First-principles data

* tetragonal Ta3Ir4Pd (space group P4/mmm): DFT (r2SCAN) computed energy gap 0.00 eV
* trigonal LiCoScF6 (space group P312): r2SCAN+U ΔHf -3.40 eV per atom
* cubic CaCr3O4 (space group Pm-3n): DFT (PBE) computed minimum vertical gap between the valence and conduction bands 0.30 eV
* TiNbCo4Al2 (space group R-3m): DFT (r2SCAN) total magnetic moment per atom 0.38 Bohr magnetons per atom